TaAs (No. 189) by rev-vdW-DF2 -> average DOS within approximately ±0.2 eV of the Fermi level 0.457 states/eV per atom
La3Co2O7 (No. 63) by PBE+U -> cell parameter a 20.67 angstrom, lattice parameter b 5.627 angstrom, cell parameter along the c axis 5.398 angstrom
MnNiS2O8 (No. 164) by DFT (PBEsol) -> bulk elastic modulus 103 GPa
In2Te (Cmcm), at 2 GPa by rev-vdW-DF2 -> average volume per atom 30.0 A^3/atom
Y2O (No. 164) by r²SCAN+rVV10 -> average DOS within approximately ±0.2 eV of the Fermi level 0.985 states/eV per atom, Fermi velocity averaged over the Fermi surface 2.946 10⁵ m/s
Ba4Al2Ge2AsP (Pm) by DFT (PBEsol) -> average volume per atom 32.2 A^3/atom
CaTl2MoWO8 (No. 160) by PET-OMAD-S (machine-learned potential) -> single-crystal elastic constant C11 58.44 GPa, single-crystal elastic constant C12 25.76 GPa, single-crystal elastic constant C13 35.91 GPa, single-crystal elastic constant C33 105.5 GPa, single-crystal elastic constant C44 -18.67 GPa
MgVBr6 (No. 148), ε_biax = +3% in the (0001) plane by HSEsol -> net magnetic moment μ 0.12 μB per atom
BiSb3SeTe5, atomically thin sheet, uniaxial strain of +4% in the sheet plane, transverse to the shortest primitive vector by rSCAN -> mh* (harmonic average over directions) 0.383 mₑ
TiNb6 (I4/mmm) by DFT (r2SCAN) -> density 8.048 g/cm^3, average nearest-neighbor distance 2.840 angstrom, cell parameter a 3.294 angstrom, cell parameter along the c axis 23.02 angstrom, mean bond length between the Ti site and its 8 nearest neighbours 2.862 angstrom
YTaGe (P4/nmm) by optB88-vdW -> calculated band gap 0.00 eV
CaLaRu4Ge4 (P4/mmm) by DFT (r2SCAN) -> formation energy from the elements -0.65 eV per atom